With LDA, we obtain for monoclinic ordered Rb₀.₅K₀.₅TlBr₂ in P2/m a Debye temperature from elastic constants of 132.6 K.
Calculations on In2Ga2SbAs3 in P3m1 with GGA-PBEsol yield a Debye temperature from elastic constants of 254.6 K.